Simulation summary

r2SCAN ΔSCF on r2SCAN+rVV10 geometries predicts that a Cl atom (in Cl3Ta; bonded to Ta) of the adsorbed product of the step O-H* + O-TaCl4* → (O)2TaCl3* + HCl (earlier: TaCl5 binds at O-H and loses Cl as HCl) on hydroxylated α-Al2O3(0001), with 15.3 bridging OH per nm² (coverage 0.73 per nm²) (remark: its lab check passed, but had no case like this; the product may have lower forms) has a core-level Cl 2p3/2 binding energy (from the vacuum level of the adsorbate-free surface, calibrated to one measured line) of 203.25 eV.
HSE06 hybrid DFT gives a near-interfacial H_i defect in the SiO2-on-Si(001) structure (model #2) (interface 2, 7.0 Å deep in Si, 2 bonded Si neighbours when charged +1, 1 when charged -1) (remark: one site in one model; a metastable level; this method missed its lab check) a transition level above valence band of Si (+1/0) of 0.85 eV, a transition level below conduction band of Si (+1/0) of 0.28 eV, a transition level above valence band of amorphous SiO2 (+1/0) of 4.59 eV and a transition level below conduction band of amorphous SiO2 (+1/0) of 2.88 eV.
r2SCAN meta-GGA gives Be-doped GaAlAs2 (P-4m2, 6.25% of Ga sites substituted, 6.8×10²⁰ cm⁻³) (long-range-ordered alloy, periodic impurities in the neutral charge state, lattice vectors from r2SCAN before doping, defect point group -42m) (remark: not checked against measurements) a mean nearest-neighbor distance of Be of 2.305 Å, a displacement of Be from the lattice site of 0.00 Å and a mean nearest-neighbor distance of the replaced atom in the undoped host of 2.460 Å.
r2SCAN meta-GGA predicts that a Ga atom (neighbours O at 1.83, 1.83, 1.86 and 1.86 Å; nearest metal Ga at 3.05 Å; 4.16 Å from the defect) at an O vacancy with one H 3.2 Å away (charge 0; as H on metal; the missing O was bonded to 2 Ga and 1 Zn; the metals nearest to the vacant site are Ga at 1.6 Å, Zn at 1.7 Å, Zn at 2.6 Å, Ga at 3.1 Å and Ga at 3.2 Å) in amorphous Ga-Zn-O with Ga:Zn = 1:1 (remark: a learned potential made the glass; this form is never the stable one in HSE06) has a net s spin on the atom (in its PAW sphere) of 0.002 electrons, a net p spin on the atom (in its PAW sphere) of 0.002 electrons and a net d spin on the atom (in its PAW sphere) of 0.001 electrons.
DFT (PBEsol) gives HfO2 in the tetragonal P42/nmc structure with S substituted on 1.56% of the anion sites (no applied stress or strain, modeled with a Hf32O63S cell) (remark: the same calculation in r2SCAN+rVV10 missed its lab check; the tetragonal cell is distorted, and is tetragonal only on average) an energy relative to the polar Pca21 phase of 70.6 meV per formula unit.
HSE06 ΔSCF on r2SCAN+rVV10 geometries predicts that a Si atom (in F3Si; bonded to 3 F, and to O of the surface) of reacted SiF4 (split into F3Si (on O) and F (on In)) on bare bixbyite In2O3(111) (coverage 0.56 per nm²) (remark: its lab check passed, but had no case like this; other products may be lower) has a core-level Si 2p3/2 binding energy (from the vacuum level of the adsorbate-free surface, calibrated to one measured line) of 109.05 eV.
transition-state theory on r2SCAN+rVV10 predicts that the reaction Si-C + HCl → Si-Cl + H-C of one molecule with one Si-C bond in a-SiC:H (42 at.% H, Si40C44H60) (one representative site: d(Si–C) = 1.88 Å, attacked Si neighbors 4 C, leaving C neighbors 2 H + 2 Si, ∠Si–C–X = 107°, 108°, 111° from this bond) (remark: not checked against measurements; the glass is a bond-switching model; no tunnelling or back reaction) has a log10 of the prefactor in s⁻¹ (including the zero-point term, 25 °C) of 10.9, a log10 of the rate constant in s⁻¹ (once the molecule is beside the bond, 400 °C) of -6.1, a log10 of the rate per bond in s⁻¹ (in equilibrium with the gas at 1 bar, 400 °C) of -10.9, a log10 of the prefactor in s⁻¹ (including the zero-point term, 400 °C) of 11.7, a log10 of the rate constant in s⁻¹ (once the molecule is beside the bond, 900 °C) of 1.7 and a log10 of the rate per bond in s⁻¹ (in equilibrium with the gas at 1 bar, 900 °C) of -3.9.
RPBE on rescaled r2SCAN geometries gives the N_i–P_Ru defect pair in Ru in P63/mmc, #194 (96-site supercell, pair separation 4.45 Å, 1 common host neighbor, N coordinated by 6 Ru) (remark: not checked against measurements; the interaction reaches far, so further shells and periodic images may matter) a binding energy (positive if they attract) of 0.135 eV.
HSE06 hybrid DFT gives Cu on Zn's site next to Ga on Zn's site in wurtzite ZnO in P63mc (in its lowest form at each charge) (remark: not checked against measurements) a transition level above valence band (+1/0) of 2.33 eV, a pressure coefficient of the transition level's height above the valence band (+1/0) of 3 meV/GPa and a pressure coefficient of the transition level's depth below the conduction band (+1/0) of 13 meV/GPa.
HISS gives the N–O complex (N_Ge–O_i) in Ge-I (total spin moment of 0 μB in the +1 charge state and 1 μB in the 0 charge state) (remark: one vibration describes it poorly; such barriers missed their lab check, and real ones can be far lower) a classical capture barrier from the configuration-coordinate curves (hole capture at charge 0) of 0.06 eV and a Marcus capture barrier (hole capture at charge 0) of 0.02 eV.
RPBE//rev-vdW-DF2 predicts that the reaction Mo((CH3)3CN)2(N(CH3)2)2* → Mo((CH3)3CN)2(N(CH3)2)* + N(CH3)2* on Mo(321) precovered with 5.4 CO per nm² (1.67 nm² cell) (remark: the barrier may be far too high, as the path may not begin at the reactant's lowest pose) has an energy of the transition state relative to the gas-phase reactant of 2.44 eV and an energy of the transition state less that on the clean surface, both relative to the gas of 2.62 eV.
r2SCAN+rVV10 gives a single Zn adatom on bare NiAl(110) (unreacted with the surface) (remark: this method missed its lab check) a binding energy against the free atom (positive if bound) of 1.52 eV.
r2SCAN ΔSCF on r2SCAN+rVV10 geometries gives a surface Hf atom (bonded to 5 O and N, and to O of the adsorbate; 1.2 Å below the adsorbate-free surface's top heavy atom) beside intact adsorbed H2O on aminated monoclinic HfO2(001), with 3.8 bridging NH2 and 3.8 bridging OH per nm² (coverage 0.95 per nm²) (remark: its lab check passed, but had no case like this; the surface is metastable, as it has a lower form; at best metastable, as a reacted form is lower; less sure for a transition metal in a compound) a core-level Hf 4f7/2 binding-energy shift (relative to the substrate's own line) of -0.12 eV, an initial-state part of the Hf 4f7/2 shift (relative to the substrate's own line) of -0.31 eV and a final-state (screening) part of the Hf 4f7/2 shift (relative to the substrate's own line) of 0.19 eV.
r2SCAN ΔSCF on r2SCAN+rVV10 geometries predicts that an O atom (in CH3O3Zn; bonded to 2 O) of the adsorbed product of the step O-ZnMe* + O3 → O-Zn(OOOMe)* (earlier: ZnMe2 binds at O-H and loses Me as CH4) on SiO2(101) (α-cristobalite, single SiOH: 4.9 nm⁻²) (θ = 0.61 nm⁻²) (remark: not checked against measurements; the product may have lower forms; less sure, as electrons probably drifted into a level that the hole pulls down) has a core-level O 1s binding-energy shift (relative to O bonded to 2 O in gaseous O3) of -6.84 eV and a final-state (screening) part of the O 1s shift (relative to O bonded to 2 O in gaseous O3) of -2.02 eV.
HSE06 ΔSCF predicts that an N atom (bonded to 4 Si at 1.78 to 1.96 Å; 2.1 Å from the defect's centre; 4.1 Å into the amorphous Si3N4 from the interface at the N face (000-1) of Al0.25Ga0.75N) at an N vacancy (charge +3; 4.0 Å into the amorphous Si3N4 from the interface at the N face (000-1) of Al0.25Ga0.75N) in a stack of Si3N4/Al0.25Ga0.75N structure with polar interfaces (remark: atoms' shifts narrowly missed their lab check; one small model of the interface) has a core-level N 1s binding-energy shift (relative to the same atom without the defect) of 2.80 eV.
optB86b-vdW predicts that a bilayer of α-In2Se3-type In2S3 (fourfold side up) on α-In2Se3-type In2S3 (fourfold side down) in AbBcA AcBbA stacking (at -4% biaxial strain, sites lettered from the bottom, anions in capitals) (remark: not checked against measurements; a layer's own planes slip at some shifts, so it may keep its form only by symmetry) has an energy relative to AbBcA BaCcB stacking of 80.44 meV per unit cell and an interlayer spacing between the facing atomic planes of 3.640 Å.
PBEsol + Kubo-Greenwood predicts that randomly distributed Re_Ir substitutional defects in Ir in Fm-3m, #225 (concentration of 12.0 per 100 host sites, no thermal vibrations, isotropic average) (remark: spin-orbit coupling, which is left out, would probably raise it) has a residual resistivity of 14.5 μΩ cm and a residual resistivity per defect concentration of 1.2 μΩ cm per % of sites.
LAK on r2SCAN geometries predicts that an O atom (bonded to 3 Ga and 1 Zn; to 2 Ga and 1 Zn without the defect; 2.30 Å from the defect) at an O vacancy holding one H (charge -1; as H on metal; the missing O was bonded to 1 In and 2 Ga; nearest metals In at 1.8 Å, Ga at 1.8 Å, Ga at 2.4 Å, Ga at 3.2 Å and Ga at 3.3 Å) in amorphous mixed oxide of indium, gallium and zinc in the atomic proportions 1:4:1 (remark: such values missed their lab check; a learned potential made the glass; metals trap two of the electrons, and in HSE06 such forms are almost never as stable as charge +1) has a quadrupole coupling C_Q of ¹⁷O of -2.93 MHz.
rev-vdW-DF2 gives gaseous Zr(C12H28N2Si2)2 (C12H28N2Si2 has SMILES C[Si](C)(C)[N-]C1CCCCC1[N-][Si](C)(C)C) (from the crystal with space group P31, 3 formula units per primitive cell) a dipole moment of 0.00 D and a mean Zr-N bond length of 2.076 Å.
r2SCAN on HSE06 geometries gives the Be–Mg complex (Be_Si–Mg_Si) in 4H-SiC (4H polytype, charge 0, spin 1, on the hexagonal site of Si and the hexagonal site of Si, about C1 symmetry, nucleus: C with 4 Si at 1.88 to 1.90 Å, 2.91 Å from the atom with the most spin) (remark: may be spin-contaminated; in a test radical the isotropic part was over 25% off the all-electron value) an isotropic ¹³C hyperfine coupling a of 9.08 MHz and an axial ¹³C hyperfine coupling b (A∥ = a + 2b) of 5.19 MHz.
r2SCAN meta-GGA predicts that a Zn atom (bonded to 4 O; 3.12 Å from the defect) at interstitial H (charge +1; as a hydroxyl; nearest metals In at 2.7 Å, In at 2.8 Å, Zn at 2.8 Å, Zn at 2.8 Å and Ga at 3.1 Å) in amorphous In-Ga-Zn oxide (In:Ga:Zn = 2:1:3) (remark: such values missed their lab check; a learned potential made the glass; includes a lasting rearrangement of the glass; the sign means little, as η is near 1) has a quadrupole coupling C_Q of ⁶⁷Zn of -21.8 MHz and a field-gradient asymmetry η of 0.95.
rev-vdW-DF2//r2SCAN+rVV10 predicts that the reaction Cl(g) + H* → HCl(g) (abstraction by a radical) at a surface Si atom on Si(111):H (1.15 nm² surface cell) (remark: r2SCAN+rVV10 missed its lab check on barriers; a lower path may exist; a state is metallic, and so sensitive to the k-mesh; other bonds change too) has a transition-state energy (relative to the separated reactants) of -1.03 eV and a reverse barrier (from the adsorbed products) of 0.34 eV.
HSE06 hybrid DFT gives the C–Ti complex (C_N–Ti_Al) in 2H-AlN (charge +1, spin 1/2, about C3v symmetry, nucleus: Ti with 3 N at 1.92 Å and 1 C at 1.97 Å, part of the defect, 1.97 Å from the atom with the most spin) (remark: transition-metal guests' couplings missed their lab check; much of the isotropic part may be the PAW potential's error; the orbital term is left out, and may be large) an isotropic ⁴⁷Ti hyperfine coupling a of -95.9 MHz.
r2SCAN+rVV10 gives WF6 on Pt(111) precovered with 0.25 ML O in fcc sites, (2×2) cell (molecularly adsorbed at 0.94 per nm²) a deformation energy of the surface of 0.00 eV, a deformation energy of the adsorbate of 0.00 eV, an interaction energy of the deformed adsorbate and surface of -0.46 eV and a nonlocal dispersion term of the adsorption energy of -0.34 eV.